First-principles data

According to r²SCAN+rVV10, a-Zr29Al8.7O44.9N17.4 (remark: a learned potential made the glass) has a harmonic c_V at 100 K of 0.174 kJ/(kg K), a harmonic c_V at 150 K of 0.280 kJ/(kg K), a harmonic c_V at 200 K of 0.364 kJ/(kg K), a harmonic c_V at 250 K of 0.428 kJ/(kg K), a harmonic c_V at 300 K of 0.476 kJ/(kg K) and a harmonic c_V at 400 K of 0.537 kJ/(kg K).
According to r2SCAN, amorphous zirconium-iron alloy (66.7 at.% Zr and 33.3 at.% Fe) (remark: a learned potential made the glass) has a harmonic c_V at 500 K of 0.309 kJ/(kg K) and a harmonic c_V at 600 K of 0.310 kJ/(kg K).
According to r²SCAN+rVV10, amorphous silicon-tellurium-selenium (48 at.% Si, 23 at.% Te and 29 at.% Se) (remark: a learned potential made the glass) has a harmonic c_V at 500 K of 0.362 kJ/(kg K) and a harmonic c_V at 600 K of 0.367 kJ/(kg K).
According to r2SCAN, amorphous iron-niobium-silicon-boron alloy (63 at.% Fe, 7 at.% Nb, 18 at.% Si and 12 at.% B) (remark: a learned potential made the glass) has a harmonic c_V at 500 K of 0.489 kJ/(kg K) and a harmonic c_V at 600 K of 0.497 kJ/(kg K).
According to r²SCAN+rVV10, a-Ti14.1Si10.6Ta7.4O67.9 (remark: a learned potential made the glass) has a harmonic c_V at 100 K of 0.194 kJ/(kg K), a harmonic c_V at 150 K of 0.299 kJ/(kg K), a harmonic c_V at 200 K of 0.383 kJ/(kg K), a harmonic c_V at 250 K of 0.450 kJ/(kg K), a harmonic c_V at 300 K of 0.502 kJ/(kg K) and a harmonic c_V at 400 K of 0.576 kJ/(kg K).
According to r²SCAN+rVV10, a-C:H (25 at.% H, mass density 1.807 g cm⁻³) (remark: a learned potential made the glass) has a harmonic c_V at 500 K of 1.48 kJ/(kg K) and a harmonic c_V at 600 K of 1.69 kJ/(kg K).
At the r²SCAN+rVV10 level, a-In26.8Ge11O62.2 (remark: a learned potential made the glass) shows a harmonic c_V at 100 K of 0.175 kJ/(kg K), a harmonic c_V at 150 K of 0.253 kJ/(kg K), a harmonic c_V at 200 K of 0.313 kJ/(kg K), a harmonic c_V at 250 K of 0.358 kJ/(kg K), a harmonic c_V at 300 K of 0.391 kJ/(kg K) and a harmonic c_V at 400 K of 0.433 kJ/(kg K).
At the r²SCAN+rVV10 level, amorphous Ga26Ge20Se54 (remark: a learned potential made the glass) shows a harmonic c_V at 500 K of 0.325 kJ/(kg K) and a harmonic c_V at 600 K of 0.327 kJ/(kg K).